Calculated properties

Calculations on MoSeTe (space group P6_3mc) ((0001)-plane biaxial strain: -0.8%) with PBE+D3(BJ) yield a strain along the (0001) plane normal of 0.341 %.
With PBE, we obtain for SnSiGe2 (space group P3m1) ((0001)-plane biaxial strain: -1.6%) a strain along the (0001) plane normal of 0.647 %.
With PBE+D3(BJ), we obtain for FeTaS4 (space group P-6m2) ((0001)-plane biaxial strain: +3%) a strain along the (0001) plane normal of -1.318 %.
Calculations on TaNbC2 (space group P-6) ((0001)-plane biaxial strain: -2.4%) with PBEsol yield a strain along the (0001) plane normal of 1.751 %.